Computed values

Task: estimate the scalar-relativistic LDA result for a pair of neutral N and Br atoms in vacuum (lowest electronic state found, relative to the separate atoms) (remark: not checked against measurements).
Answer: interaction energy at a separation of 0.125 Å 11481.0 eV, interaction energy at a separation of 0.15 Å 8261.6 eV, interaction energy at a separation of 0.2 Å 4742.5 eV, interaction energy at a separation of 0.25 Å 3037.4 eV, interaction energy at a separation of 0.3 Å 2057.3 eV and interaction energy at a separation of 0.35 Å 1406.6 eV

Q: What does scalar-relativistic LDA give for a pair of neutral H and Sb atoms in vacuum (lowest electronic state found, relative to the separate atoms) (remark: not checked against measurements)?
A: The interaction energy at a separation of 1.2 Å is 1.019 eV, the interaction energy at a separation of 1.3 Å is -0.849 eV and the interaction energy at a separation of 1.4 Å is -1.995 eV.

Task: estimate the scalar-relativistic r2SCAN result for a pair of neutral Be and Te atoms in vacuum (lowest electronic state found, relative to the separate atoms) (remark: not checked against measurements).
Answer: interaction energy at a separation of 0.9 Å 67.47 eV, interaction energy at a separation of 1 Å 44.66 eV, interaction energy at a separation of 1.1 Å 29.92 eV, interaction energy at a separation of 1.2 Å 19.79 eV, interaction energy at a separation of 1.3 Å 12.56 eV and interaction energy at a separation of 1.4 Å 7.350 eV

Q: What does scalar-relativistic r2SCAN give for a pair of neutral P and Pd atoms in vacuum (lowest electronic state found, relative to the separate atoms) (remark: not checked against measurements)?
A: The interaction energy at a separation of 0.25 Å is 7485.8 eV, the interaction energy at a separation of 0.3 Å is 4951.1 eV, the interaction energy at a separation of 0.35 Å is 3448.0 eV, the interaction energy at a separation of 0.4 Å is 2425.6 eV, the interaction energy at a separation of 0.45 Å is 1733.7 eV and the interaction energy at a separation of 0.5 Å is 1271.0 eV.

Task: estimate the scalar-relativistic Hartree-Fock result for a pair of neutral Ar and Tc atoms in vacuum (lowest electronic state found, relative to the separate atoms) (remark: not checked against measurements).
Answer: interaction energy at a separation of 0.25 Å 8311.4 eV, interaction energy at a separation of 0.3 Å 5503.8 eV, interaction energy at a separation of 0.35 Å 3835.9 eV, interaction energy at a separation of 0.4 Å 2667.1 eV, interaction energy at a separation of 0.45 Å 1907.7 eV and interaction energy at a separation of 0.5 Å 1407.5 eV

Task: estimate the scalar-relativistic ωB97M-V result for a pair of neutral Ar and Ge atoms in vacuum (lowest electronic state found, relative to the separate atoms) (remark: not checked against measurements).
Answer: interaction energy at a separation of 1.8 Å 4.349 eV, interaction energy at a separation of 2 Å 2.018 eV, interaction energy at a separation of 2.2 Å 0.905 eV, interaction energy at a separation of 2.4 Å 0.369 eV, interaction energy at a separation of 2.6 Å 0.117 eV and interaction energy at a separation of 2.8 Å 0.006 eV

Task: estimate the scalar-relativistic MP2 result for a pair of neutral Se and Hg atoms in vacuum (lowest electronic state found, relative to the separate atoms) (remark: not checked against measurements).
Answer: interaction energy at a separation of 1.8 Å 4.860 eV, interaction energy at a separation of 2 Å 1.192 eV, interaction energy at a separation of 2.2 Å -0.025 eV and interaction energy at a separation of 2.4 Å -0.188 eV

Q: What does scalar-relativistic Hartree-Fock give for a pair of neutral Os and Bi atoms in vacuum (lowest electronic state found, relative to the separate atoms) (remark: not checked against measurements; lacks spin-orbit coupling, which matters here)?
A: The interaction energy at a separation of 1.2 Å is 163.8 eV, the interaction energy at a separation of 1.3 Å is 109.6 eV, the interaction energy at a separation of 1.4 Å is 73.81 eV, the interaction energy at a separation of 1.5 Å is 49.73 eV, the interaction energy at a separation of 1.6 Å is 33.63 eV and the interaction energy at a separation of 1.8 Å is 14.36 eV.

Task: estimate the scalar-relativistic LDA result for an isolated pair of neutral Na and Tl atoms (lowest electronic state found, relative to the separate atoms) (remark: not checked against measurements; lacks spin-orbit coupling, which matters here).
Answer: interaction energy at a separation of 2.6 Å -0.695 eV and interaction energy at a separation of 2.8 Å -0.956 eV

Task: estimate the scalar-relativistic ωB97M-V result for a pair of neutral Zn and Hf atoms in vacuum (lowest electronic state found, relative to the separate atoms) (remark: not checked against measurements).
Answer: interaction energy at a separation of 0.8 Å 425.1 eV and interaction energy at a separation of 0.9 Å 253.8 eV

Q: What does scalar-relativistic PBE0 give for a pair of neutral Ga and Te atoms in vacuum (lowest electronic state found, relative to the separate atoms) (remark: not checked against measurements; the basis may hold a barely bound electron too tightly)?
A: The interaction energy at a separation of 0.4 Å is 4619.5 eV.

Q: What does scalar-relativistic Hartree-Fock give for a pair of neutral Kr and Ta atoms in vacuum (lowest electronic state found, relative to the separate atoms) (remark: not checked against measurements)?
A: The interaction energy at a separation of 0.8 Å is 549.9 eV, the interaction energy at a separation of 0.9 Å is 346.0 eV and the interaction energy at a separation of 1 Å is 224.2 eV.

Q: What does scalar-relativistic ωB97M-V give for a pair of neutral Be and Ni atoms in vacuum (lowest electronic state found, relative to the separate atoms) (remark: not checked against measurements)?
A: The interaction energy at a separation of 0.1 Å is 8026.6 eV, the interaction energy at a separation of 0.125 Å is 5604.6 eV, the interaction energy at a separation of 0.15 Å is 4093.0 eV, the interaction energy at a separation of 0.2 Å is 2350.5 eV, the interaction energy at a separation of 0.25 Å is 1441.2 eV and the interaction energy at a separation of 0.3 Å is 933.7 eV.

Task: estimate the scalar-relativistic r2SCAN result for a pair of neutral Ca and Sr atoms in vacuum (lowest electronic state found, relative to the separate atoms) (remark: not checked against measurements).
Answer: interaction energy at a separation of 3.25 Å 0.240 eV, interaction energy at a separation of 3.5 Å 0.136 eV, interaction energy at a separation of 3.75 Å -0.076 eV and interaction energy at a separation of 4 Å -0.191 eV

Q: What does scalar-relativistic CCSD(T) give for an isolated pair of neutral S and Ar atoms (lowest electronic state found, relative to the separate atoms) (remark: not checked against measurements)?
A: The interaction energy at a separation of 2.2 Å is 1.340 eV, the interaction energy at a separation of 2.4 Å is 0.852 eV, the interaction energy at a separation of 2.6 Å is 0.418 eV, the interaction energy at a separation of 2.8 Å is 0.190 eV, the interaction energy at a separation of 3 Å is 0.075 eV and the interaction energy at a separation of 3.25 Å is 0.012 eV.

Q: What does scalar-relativistic r2SCAN give for a pair of neutral Cr and Re atoms in vacuum (lowest electronic state found, relative to the separate atoms) (remark: not checked against measurements)?
A: The interaction energy at a separation of 0.3 Å is 9955.8 eV, the interaction energy at a separation of 0.35 Å is 6627.2 eV, the interaction energy at a separation of 0.4 Å is 4503.3 eV, the interaction energy at a separation of 0.45 Å is 3137.6 eV, the interaction energy at a separation of 0.5 Å is 2247.2 eV and the interaction energy at a separation of 0.6 Å is 1219.3 eV.

Q: What does scalar-relativistic CCSD(T) give for a pair of neutral K and Rb atoms in vacuum (lowest electronic state found, relative to the separate atoms) (remark: not checked against measurements)?
A: The interaction energy at a separation of 0.9 Å is 213.3 eV, the interaction energy at a separation of 1 Å is 144.9 eV, the interaction energy at a separation of 1.1 Å is 100.9 eV, the interaction energy at a separation of 1.2 Å is 72.83 eV, the interaction energy at a separation of 1.3 Å is 52.33 eV and the interaction energy at a separation of 1.4 Å is 37.96 eV.

Task: estimate the scalar-relativistic ωB97M-V result for a pair of neutral Na and Pd atoms in vacuum (lowest electronic state found, relative to the separate atoms) (remark: not checked against measurements).
Answer: interaction energy at a separation of 1.8 Å 2.043 eV, interaction energy at a separation of 2 Å 0.381 eV and interaction energy at a separation of 2.2 Å -0.400 eV

Q: What does scalar-relativistic Hartree-Fock give for an isolated pair of neutral Cr and Ir atoms (lowest electronic state found, relative to the separate atoms) (remark: not checked against measurements)?
A: The interaction energy at a separation of 0.7 Å is 706.6 eV, the interaction energy at a separation of 0.8 Å is 400.3 eV and the interaction energy at a separation of 0.9 Å is 234.7 eV.

Task: estimate the scalar-relativistic ωB97M-V result for a pair of neutral O and Kr atoms in vacuum (lowest electronic state found, relative to the separate atoms) (remark: not checked against measurements).
Answer: interaction energy at a separation of 2.8 Å 0.020 eV

Q: What does scalar-relativistic r2SCAN give for a pair of neutral He and Lu atoms in vacuum (lowest electronic state found, relative to the separate atoms) (remark: not checked against measurements)?
A: The interaction energy at a separation of 0.1 Å is 8864.6 eV, the interaction energy at a separation of 0.125 Å is 6077.1 eV, the interaction energy at a separation of 0.15 Å is 4364.7 eV, the interaction energy at a separation of 0.2 Å is 2433.2 eV, the interaction energy at a separation of 0.25 Å is 1469.4 eV and the interaction energy at a separation of 0.3 Å is 951.4 eV.

Task: estimate the scalar-relativistic LDA result for a pair of neutral V and Cd atoms in vacuum (lowest electronic state found, relative to the separate atoms) (remark: not checked against measurements).
Answer: interaction energy at a separation of 0.6 Å 1015.5 eV, interaction energy at a separation of 0.7 Å 570.7 eV, interaction energy at a separation of 0.8 Å 338.5 eV, interaction energy at a separation of 0.9 Å 210.9 eV, interaction energy at a separation of 1 Å 135.9 eV and interaction energy at a separation of 1.1 Å 89.28 eV

Task: estimate the scalar-relativistic CCSD(T) result for a pair of neutral Cl and Zn atoms in vacuum (lowest electronic state found, relative to the separate atoms) (remark: not checked against measurements).
Answer: interaction energy at a separation of 1.8 Å -0.838 eV and interaction energy at a separation of 2 Å -1.889 eV

Q: What does scalar-relativistic LDA give for a pair of neutral Nb and Rh atoms in vacuum (lowest electronic state found, relative to the separate atoms) (remark: not checked against measurements)?
A: The interaction energy at a separation of 0.3 Å is 10873.6 eV, the interaction energy at a separation of 0.35 Å is 7432.3 eV, the interaction energy at a separation of 0.4 Å is 5211.1 eV, the interaction energy at a separation of 0.45 Å is 3660.2 eV, the interaction energy at a separation of 0.5 Å is 2653.5 eV and the interaction energy at a separation of 0.6 Å is 1503.5 eV.

Q: What does scalar-relativistic PBE0 give for a pair of neutral S and Fe atoms in vacuum (lowest electronic state found, relative to the separate atoms) (remark: not checked against measurements)?
A: The interaction energy at a separation of 0.2 Å is 7953.0 eV, the interaction energy at a separation of 0.25 Å is 5035.6 eV, the interaction energy at a separation of 0.3 Å is 3290.3 eV, the interaction energy at a separation of 0.35 Å is 2234.8 eV, the interaction energy at a separation of 0.4 Å is 1560.1 eV and the interaction energy at a separation of 0.45 Å is 1116.8 eV.

Q: What does scalar-relativistic r2SCAN give for a pair of neutral V and Zr atoms in vacuum (lowest electronic state found, relative to the separate atoms) (remark: not checked against measurements)?
A: The interaction energy at a separation of 0.25 Å is 9561.3 eV, the interaction energy at a separation of 0.3 Å is 6345.1 eV, the interaction energy at a separation of 0.35 Å is 4278.7 eV, the interaction energy at a separation of 0.4 Å is 2949.5 eV, the interaction energy at a separation of 0.45 Å is 2113.9 eV and the interaction energy at a separation of 0.5 Å is 1554.1 eV.

Q: What does scalar-relativistic Hartree-Fock give for an isolated pair of neutral B and F atoms (lowest electronic state found, relative to the separate atoms) (remark: not checked against measurements)?
A: The interaction energy at a separation of 0.6 Å is 71.28 eV, the interaction energy at a separation of 0.7 Å is 33.04 eV, the interaction energy at a separation of 0.8 Å is 12.82 eV, the interaction energy at a separation of 0.9 Å is 2.376 eV, the interaction energy at a separation of 1 Å is -2.788 eV and the interaction energy at a separation of 1.1 Å is -5.102 eV.

Q: What does scalar-relativistic CCSD(T) give for an isolated neutral Zr–Zr atom pair (lowest electronic state found, relative to the separate atoms) (remark: not checked against measurements)?
A: The interaction energy at a separation of 0.3 Å is 9837.8 eV, the interaction energy at a separation of 0.5 Å is 2389.3 eV, the interaction energy at a separation of 0.6 Å is 1315.3 eV, the interaction energy at a separation of 0.7 Å is 790.0 eV, the interaction energy at a separation of 0.8 Å is 494.7 eV and the interaction energy at a separation of 0.9 Å is 312.4 eV.

Task: estimate the scalar-relativistic Hartree-Fock result for an isolated neutral Os–Os atom pair (lowest electronic state found, relative to the separate atoms) (remark: not checked against measurements; lacks spin-orbit coupling, which matters here).
Answer: interaction energy at a separation of 1.1 Å 178.4 eV, interaction energy at a separation of 1.2 Å 108.9 eV, interaction energy at a separation of 1.3 Å 66.54 eV, interaction energy at a separation of 1.4 Å 40.32 eV, interaction energy at a separation of 1.5 Å 24.54 eV and interaction energy at a separation of 1.6 Å 15.20 eV

Q: What does scalar-relativistic LDA give for a pair of neutral P and Au atoms in vacuum (lowest electronic state found, relative to the separate atoms) (remark: not checked against measurements)?
A: The interaction energy at a separation of 1.2 Å is 47.56 eV, the interaction energy at a separation of 1.3 Å is 28.54 eV, the interaction energy at a separation of 1.4 Å is 16.38 eV, the interaction energy at a separation of 1.5 Å is 8.535 eV, the interaction energy at a separation of 1.6 Å is 3.497 eV and the interaction energy at a separation of 1.8 Å is -1.633 eV.

Task: estimate the scalar-relativistic r2SCAN result for an isolated pair of neutral Al and Cr atoms (lowest electronic state found, relative to the separate atoms) (remark: not checked against measurements).
Answer: interaction energy at a separation of 0.45 Å 893.5 eV, interaction energy at a separation of 0.5 Å 659.6 eV, interaction energy at a separation of 0.6 Å 388.5 eV, interaction energy at a separation of 0.7 Å 247.8 eV, interaction energy at a separation of 0.8 Å 162.2 eV and interaction energy at a separation of 0.9 Å 103.9 eV

Task: estimate the scalar-relativistic Hartree-Fock result for a pair of neutral S and Tl atoms in vacuum (lowest electronic state found, relative to the separate atoms) (remark: not checked against measurements; lacks spin-orbit coupling, which matters here).
Answer: interaction energy at a separation of 1 Å 150.2 eV, interaction energy at a separation of 1.1 Å 97.56 eV, interaction energy at a separation of 1.2 Å 64.41 eV, interaction energy at a separation of 1.3 Å 42.69 eV, interaction energy at a separation of 1.4 Å 28.03 eV and interaction energy at a separation of 1.5 Å 18.01 eV